First-principles data

Within r2SCAN+rVV10, Fe_6 on single-layer MoS₂ (lowest in energy among the flat-lying isomers) (remark: its magnetic state differs between methods; the flat form isn't level) is found to have a minimum Fe–Fe distance within the cluster of 2.31 angstrom, a closest contact with a surface S atom of 2.18 angstrom, a net Bader charge of the cluster of 2.12 e, a cluster-projected net spin moment, Hirshfeld scheme of 18.6 μ_B and a cluster adhesion energy referenced to the unrelaxed gas-phase cluster in its supported shape (positive means bound) of 5.72 eV. a 2-atom Fe cluster on bare TiN(100) (lowest flat-lying form) was studied in r2SCAN+rVV10, where its minimum Fe–Fe distance within the cluster equals 2.51 angstrom, its closest contact with a surface N atom equals 1.87 angstrom, its net Bader charge of the cluster equals 0.05 e, its cluster-projected net spin moment, Hirshfeld scheme equals 6.8 μ_B and its cluster adhesion energy referenced to the unrelaxed gas-phase cluster in its supported shape (positive means bound) equals 4.09 eV. Within r2SCAN+rVV10, 2-atom iron cluster on the (0001) surface of ruthenium (lowest in energy among the flat-lying isomers) (remark: its magnetic state differs between methods) is found to have a minimum Fe–Fe distance within the cluster of 2.71 angstrom, a closest contact with a surface Ru atom of 2.41 angstrom, a net Bader charge of the cluster of 0.69 e, a cluster-projected net spin moment, Hirshfeld scheme of 6.8 μ_B and a cluster adhesion energy referenced to the unrelaxed gas-phase cluster in its supported shape (positive means bound) of 7.34 eV.